r2SCAN+rVV10 run on Cu2Cd0.1Zn0.9GeTe4 [I-42m, no. 121], random substitutional alloy finished: mean atomic volume = 27 A^3/atom
DFT-r2SCAN run on NiAl3 [Pnma] finished: mean atomic volume = 14 A^3/atom